Relaxed structures from a DFT study of As on Se's site at the I2 stacking fault on (0001) in CdSe (P63mc)

They can include metastable forms, forms that only their symmetry keeps from distorting, and reference structures, such as a clean host or a free molecule. Many lattices were held, and may come from another functional. Learned potentials proposed many of the starting structures, and made any amorphous part.

A periodic cell with the fault and a point defect at one site (1 As, 96 Cd and 95 Se atoms, charge -1), relaxed in r2SCAN:
192
Lattice="13.0401 -7.5287 0 0 15.0574 0 -2.1733 -1.2548 28.355" pbc="T T T"
Cd 8.699 -0.012 0.001
Cd 13.038 0.009 0.001
Cd 10.852 3.757 -0.001
Cd 4.34 7.538 0.001
Cd 8.68 7.518 -0.001
Cd 6.528 11.285 0
Se 6.517 -3.771 2.672
Se 10.866 -3.772 2.655
Se -0.02 -0.013 2.675
Se 4.356 -0.013 2.675
Se 8.691 -0.005 2.672
Se 2.168 3.777 2.675
Se 6.51 3.757 2.655
Se 10.859 3.758 2.671
Se -0.006 7.528 2.672
Se 4.341 7.527 2.672
Se 8.684 7.524 2.671
Se 2.168 11.295 2.655
Cd 10.866 -6.28 3.536
Cd 4.34 -2.508 3.536
Cd 8.697 -2.519 3.528
Cd 6.509 1.249 3.536
Cd 2.167 1.25 3.496
Cd 10.861 1.251 3.54
Cd -0.002 5.011 3.536
Cd 4.337 5.01 3.536
Cd 8.679 5.01 3.527
Cd 2.167 8.79 3.528
Cd 6.514 8.779 3.54
Cd -0.004 12.549 3.536
Se 10.857 -6.274 6.212
Se 4.342 -2.518 6.212
Se 8.69 -2.514 6.203
Se 2.168 1.251 6.189
Se 6.519 1.254 6.212
Se 10.861 1.252 6.212
Se -0.01 5.019 6.212
Se 4.346 5.018 6.211
Se 8.687 5.015 6.203
Se 2.168 8.782 6.203
Se 6.515 8.78 6.212
Se -0.005 12.539 6.212
Cd 6.518 -3.767 7.081
Cd 10.861 -3.766 7.085
Cd -0.001 -0.001 7.064
Cd 4.337 -0.001 7.064
Cd 8.688 -0.006 7.079
Cd 2.168 3.755 7.065
Cd 6.516 3.762 7.085
Cd 10.859 3.763 7.081
Cd -0.003 7.527 7.081
Cd 4.339 7.527 7.08
Cd 8.689 7.522 7.081
Cd 2.169 11.288 7.085
Se 0 0 9.738
Se 4.345 0 9.74
Se 8.693 -0.001 9.75
Se 2.172 3.765 9.74
Se 4.345 7.53 9.75
Se 6.522 -3.765 9.751
Se 10.867 -3.764 9.754
Se 6.518 3.764 9.755
Se 10.864 3.766 9.751
Se 0 7.532 9.751
Se 8.692 7.527 9.751
Se 2.174 11.294 9.754
Cd 10.869 -6.277 10.62
Cd 4.349 -2.506 10.622
Cd 8.694 -2.509 10.628
Cd 2.172 1.255 10.615
Cd 6.516 1.251 10.621
Cd 10.865 1.256 10.625
Cd 0.003 5.021 10.622
Cd 4.341 5.019 10.621
Cd 8.691 5.019 10.63
Cd 2.173 8.785 10.629
Cd 6.519 8.783 10.625
Cd -0.002 12.552 10.62
Se 10.872 -6.272 13.285
Se 4.355 -2.507 13.288
Se 8.7 -2.505 13.293
Se 2.177 1.258 13.281
Se 6.523 1.255 13.287
Se 10.868 1.26 13.29
Se 0.005 5.026 13.288
Se 4.346 5.024 13.287
Se 8.693 5.021 13.294
Se 2.179 8.79 13.293
Se 6.524 8.784 13.29
Se 0.003 12.553 13.285
Cd 8.698 -5.017 14.169
Cd 2.179 -1.251 14.167
Cd 6.526 -1.252 14.178
Cd 10.873 -1.248 14.177
Cd 0.005 2.515 14.167
Cd 4.35 2.513 14.166
Cd 8.693 2.511 14.177
Cd 2.177 6.281 14.179
Cd 6.519 6.276 14.178
Cd 10.869 6.277 14.171
Cd 0.003 10.044 14.17
Cd 4.355 10.043 14.177
Se 8.698 -5.013 16.829
Se 2.183 -1.251 16.827
Se 6.531 -1.253 16.839
Se 10.874 -1.245 16.838
Se 0.007 2.518 16.827
Se 4.356 2.516 16.826
Se 8.694 2.511 16.838
Se 2.179 6.284 16.839
Se 6.52 6.276 16.838
Se 10.869 6.277 16.83
Se 0.006 10.041 16.83
Se 4.358 10.041 16.838
Cd 6.529 -3.761 17.74
Cd 10.871 -3.758 17.719
Cd 0.007 0.005 17.713
Cd 4.356 0.007 17.718
Cd 8.7 0.004 17.742
Cd 2.183 3.77 17.719
Cd 6.524 3.768 17.74
Cd 10.872 3.765 17.72
Cd 0.006 7.536 17.74
Cd 4.352 7.534 17.742
Cd 8.695 7.535 17.72
Cd 2.18 11.295 17.719
Se 6.529 -3.763 20.397
Se 10.865 -3.757 20.376
Se 0.005 0.004 20.365
Se 4.359 0.008 20.375
Se 8.699 0.004 20.399
Se 2.186 3.772 20.375
Se 6.522 3.766 20.397
Se 10.872 3.76 20.376
Se 0.005 7.537 20.398
Se 4.352 7.533 20.399
Se 8.692 7.537 20.376
Se 2.179 11.289 20.376
Cd 8.706 -5.019 21.296
Cd 2.183 -1.253 21.257
Cd 6.522 -1.251 21.288
Cd 10.875 -1.254 21.289
Cd 0.006 2.518 21.257
Cd 4.346 2.51 21.295
Cd 8.701 2.517 21.289
Cd 2.177 6.274 21.289
Cd 6.53 6.278 21.289
Cd 10.868 6.275 21.257
Cd 0.006 10.05 21.296
Cd 4.351 10.046 21.289
Se 8.707 -5.025 23.949
Se 2.168 -1.251 23.896
Se 6.517 -1.256 23.942
Se 10.871 -1.256 23.943
Se 0.001 2.504 23.897
Se 4.335 2.502 23.948
Se 8.695 2.514 23.943
Se 2.171 6.272 23.943
Se 6.525 6.273 23.943
Se 10.874 6.278 23.897
Se 4.347 10.043 23.943
Se 0.001 10.053 23.948
Cd 6.532 -3.77 24.826
Cd 10.896 -3.776 24.838
Cd 4.322 -0.018 24.838
Cd 8.694 0 24.818
Cd 2.146 3.752 24.838
Cd 6.51 3.759 24.825
Cd 10.865 3.796 24.837
Cd 0.001 7.541 24.826
Cd 4.347 7.529 24.818
Cd 8.719 7.511 24.837
Cd 2.178 11.324 24.838
Cd 0.001 0.001 24.919
Se 6.533 -3.777 27.486
Se 10.876 -3.741 27.492
As -0.003 -0.002 27.477
Se 4.359 -0.027 27.491
Se 8.689 -0.003 27.478
Se 2.157 3.787 27.492
Se 6.5 3.752 27.485
Se 10.835 3.759 27.491
Se -0.004 7.545 27.486
Se 4.342 7.526 27.478
Se 8.674 7.502 27.491
Se 2.199 11.288 27.492
Cd 8.723 -5.041 28.329
Cd -2.09 -1.208 28.325
Cd 2.083 -1.207 28.326
Cd -0.003 2.406 28.326
Cd 4.311 2.488 28.328
Cd -0.004 10.074 28.329
